DFT-r2SCAN run on GaCa3O [Pm-3m, #221], (1 0 0) slab finished: surface energy = 0.8 J/m²
DFT-r2SCAN run on RhRu3 [P-3m1, #164], (0001) slab finished: surface energy = 2.1 J/m²
r2SCAN+rVV10 run on Sn7Pb2Te10 [P4/mmm, #123], (0 0 1) slab finished: surface energy = 0.2 J/m²
r2SCAN+rVV10 run on In7Cl9 [Pa-3, #205], (1 0 0) slab finished: surface energy = 0.2 J/m²
DFT-r2SCAN run on ThScCu4 [F-43m], (111) surface finished: surface energy = 1.4 J/m²
DFT-r2SCAN run on Co5Ge [P-3m1], (11-21) surface finished: surface energy = 2.2 J/m²
DFT-r2SCAN run on Na23Sb7S32 [C2, #5], (1 0 0) slab (remark: perhaps lowered by a distortion) finished: surface energy = 0.3 J/m²
DFT-r2SCAN run on La15TcO15Se4S8F [Pm], (10-2) surface finished: surface energy = 0.7 J/m²
DFT-r2SCAN run on ZrCoNiGaAl4 [I4mm], (001) surface finished: surface energy = 1.7 J/m²
r2SCAN+rVV10 run on MgLi2Cl4 [P4_122, #91], (1 0 2) slab finished: surface energy = 0.4 J/m²
DFT-r2SCAN run on orthorhombic perovskite lanthanum gallate, (1 0 0) slab finished: surface energy = 1.3 J/m²
DFT-r2SCAN run on Zn3AsTe2 [Cc, #9], (1 1 0) slab finished: surface energy = 0.3 J/m²
DFT-r2SCAN run on AlGa8Ag16B7O32 [I-4, #82], (1 0 0) slab (remark: perhaps lowered by a distortion) finished: surface energy = 1.2 J/m²
DFT-r2SCAN run on CuLaOI2 [P2_1/m, #11], (0 0 1) slab, alternative termination finished: surface energy = 0.4 J/m²
r2SCAN+rVV10 run on AlCdSiP3 [P2_1, #4], (1 0 2) slab finished: surface energy = 0.9 J/m²
DFT-r2SCAN run on Ga3BAs4 [Pmn2_1, #31], (1 1 0) slab finished: surface energy = 0.7 J/m²
r2SCAN+rVV10 run on Hf3GaGe4Te [I-4m2], (001) surface finished: surface energy = 0.3 J/m²
DFT-r2SCAN run on Ta3GaGe4As [C2], (131) surface finished: surface energy = 1.4 J/m²
r2SCAN+U run on CoBe3CuO5 [P6_3mc, #186], (11-21) slab, nonmagnetic calculation (remark: may be polar) finished: surface energy = 1.9 J/m²
r2SCAN+rVV10 run on Cs5C16 [R-3m, #166], (0001) slab finished: surface energy = 0.3 J/m²
DFT-r2SCAN run on half-Heusler CuMgSb, (2 1 0) slab finished: surface energy = 0.9 J/m²
DFT-r2SCAN run on Zr4N2H [C2/m], (31-1) surface finished: surface energy = 1.7 J/m²
r2SCAN+U run on GaFeSr3O6 [Cmmm, #65], (1 0 0) slab finished: surface energy = 0.8 J/m²
DFT-r2SCAN run on Ca2Sr3Ba3Na2B6N12 [P-1, #2], (1 0 -1) slab finished: surface energy = 1.0 J/m²
r2SCAN+U run on copper metavanadate [P-1, #2], (1 1 0) slab finished: surface energy = 0.5 J/m²
r2SCAN+rVV10 run on InCd3AgTeSe4 [Cm, #8], (5 1 0) slab finished: surface energy = 0.5 J/m²
DFT-r2SCAN run on TmAG [Pm, #6], (1 2 -1) slab finished: surface energy = 1.5 J/m²
DFT-r2SCAN run on Fe3Co [P4/mmm], (111) surface finished: surface energy = 2.6 J/m²
DFT-r2SCAN run on SnRu4Ta2Ge [P-3m1, #164], (10-11) slab finished: surface energy = 1.9 J/m²
DFT-r2SCAN run on TaYN2 [Pnma, #62], (0 1 1) slab finished: surface energy = 1.9 J/m²
r2SCAN+rVV10 run on Ca2Ba6As2Te5 [R-3m, #166], (10-17) slab finished: surface energy = 0.6 J/m²
DFT-r2SCAN run on dysprosium aluminate perovskite, (1 1 2) slab finished: surface energy = 1.7 J/m²